DFT results

Crystal	Method	Remark	Energy difference between substitutional Au and the most stable state of Au there [eV]	Relative energy of the substitutional Au–vacancy pair on Ir sites, referenced to the most stable Au state there [eV]
bulk diffusion of Au in Ir	RPBE	the same calculation in r2SCAN missed its lab check	0.00	1.25